Simulation summary

At the hybrid DFT (HSE06) level, Ag2Cl8NaNp [P-1] shows a calculated lowest direct bandgap of 0.69 eV.